## gaseous Ti(C7H7)(C5H4Me) (C7H7 has SMILES C1=CC=C[CH-]C=C1), from the crystal with space group P21/c, 4 formula units per primitive cell, hypothetical packing copied from the Zr analogue
rev-vdW-DF2 results
lowest harmonic wavenumber: 5 cm⁻¹